First-principles data

K3TeCl (P21/m) by r2SCAN+rVV10 -> B_0 14 GPa
GaAlAsP (Cc) by r2SCAN -> B_0 81 GPa